Calculated properties

Q: What does r²SCAN+DMFT at 600 K with a fixed double counting, paramagnetic give for BFe6Ge2 (P-62m, hexagonal) (double counting: fixed, kelvin: 600)?
A: The energy gap from paramagnetic DMFT is 0.0 eV.

Q: What does r²SCAN+DMFT at 600 K with a fixed double counting, paramagnetic give for ScMnSi (P-62m) (double counting: fixed, kelvin: 600)?
A: The energy gap from paramagnetic DMFT is 0.0 eV, the largest screened local moment along one axis from paramagnetic DMFT is 2.36 μ_B and the maximum DMFT instantaneous local moment √⟨m_z²⟩ is 2.88 μ_B.

Q: What does r²SCAN+DMFT at 600 K with U = 7.8 eV and no U on the anions, paramagnetic give for AgF12Ta2 (P-1, triclinic) (u: 7.8, double counting: following, kelvin: 600)?
A: The energy gap from paramagnetic DMFT is 2.3 eV, the largest screened local moment along one axis from paramagnetic DMFT is 0.76 μ_B and the maximum DMFT instantaneous local moment √⟨m_z²⟩ is 0.87 μ_B.